Calculated properties

* fully Cl-covered Si(111) (one terminal Cl per top Si), surface Si atom (bonded to 3 Si, and to O of the adsorbate; 3.0 Å below the adsorbate-free surface's top heavy atom; one of 2 alike) beside reacted RuO4 (split into ClO2Ru (with Cl from the slab, on Si) and 2 × O (on Si)), areal coverage of 0.87 per square nanometer: r2SCAN ΔSCF on r2SCAN+rVV10 geometries (remark: its lab check passed, but had no case like this; other products may be lower) Si 2p3/2 binding energy (referenced to the vacuum level of the adsorbate-free surface, calibrated to one measured line) 105.55 eV, binding energy offset of the silicon 2p3/2 photoemission peak from the substrate's own peak 0.49 eV, Si 2p3/2 core-level shift excluding final-state screening, relative to the same line of the substrate 0.13 eV, final-state contribution to the Si 2p3/2 core-level shift relative to the substrate peak 0.36 eV